DFT results

According to HSE06 + SOC, MgSe/Zn0.375Cd0.625Se on MgSe(001) has a conduction band offset ΔEc (positive if lower in MgSe) of -1.05 eV, a valence band offset ΔEv (positive if lower in Zn₀.₃₇₅Cd₀.₆₂₅Se) of -0.842 eV, a calculated Eg(MgSe) of 3.52 eV and a calculated Eg(Zn₀.₃₇₅Cd₀.₆₂₅Se) of 1.63 eV.